First-principles data

compound, symmetry, method, result
Co3Se2S2, "C2/m, monoclinic", DFT-r2SCAN, volume per atom 15.9 Å3/atom
Rb2(AsF6)Br, "C2/m, monoclinic", DFT-r2SCAN, magnitude of e²qQ/h at the As site 14.0 MHz; highest As NQR frequency 7.00 MHz; Br-site V_zz -5.04 ×10²¹ V/m²; η_Q(Br) 0.12; magnitude of e²qQ/h at the Br site 37.6 MHz; highest Br NQR frequency 18.9 MHz
AgGa6Al12, "R-3, rhombohedral", DFT-r2SCAN, elastic stiffness constant C11 90.0 GPa; elastic stiffness constant C12 68.6 GPa; elastic stiffness constant C13 59.7 GPa; elastic stiffness constant C33 84.7 GPa; elastic stiffness constant C44 11.7 GPa; elastic stiffness constant C14 -1.0 GPa
Tl2Ce2US6, "C2/m, monoclinic", DFT-HSE06, calculated minimum direct energy gap 2.52 eV
Cs3Y2NpTe6, "C2/m, monoclinic", r²SCAN+rVV10 shifted to the HSE06 gap, "n(0) 2.43; ε_inf 5.91; RI at 589 nm 2.79; Δn (long-wavelength limit) 0.153; birefringence at 589 nm 0.439; E_onset (direct absorption, α = 1/μm) 2.11 eV"
SrAl2Sb2O7, "R32, rhombohedral", r²SCAN shifted to the HSE06 gap, ordinary-ray index of refraction at a wavelength of 589 nm 1.91; n_c(589 nm) 1.79
La2MgAl2, P4/mbm, DFT-r2SCAN, CIE L* 81; a* coordinate in CIELAB color space -1; color parameter b* -1; chroma (C*_ab) 1
FePd6Ag, "P4/mmm, tetragonal", DFT-r2SCAN, net magnetization 0.65 μB per atom
CoNi2Ga6, P-3m1, DFT-r2SCAN, mean Bader effective charge Q_B of Co -0.59 e; mean Bader effective charge Q_B of Ni -0.64 e; mean Bader effective charge Q_B of Ga 0.31 e
KNa2BaFeTi3Si4O18, "P1, triclinic", r²SCAN+U, K-site V_zz 1.26 ×10²¹ V/m²; η_Q(K) 0.99; magnitude of e²qQ/h at the K site 1.84 MHz; highest K NQR frequency 1.06 MHz; Ba-site V_zz -5.60 ×10²¹ V/m²; η_Q(Ba) 0.61
KCu2(SeO4)2(OH)2, "C2/m, monoclinic", r²SCAN shifted to the HSE06 gap, "n(0) 2.19; ε_inf 4.81; RI at 589 nm 1.34; Δn (long-wavelength limit) 1.232; birefringence at 589 nm 2.109; E_onset (direct absorption, α = 1/μm) 1.53 eV"
C15 ZrFe2, Fd-3m, DFT-r2SCAN, plasma frequency 3.82 eV; √⟨v_F²⟩ 3.65 ×10⁵ m/s; ρ_0 × λ 13.2 ×10⁻¹⁶ Ω m²; transport spin polarisation 17 %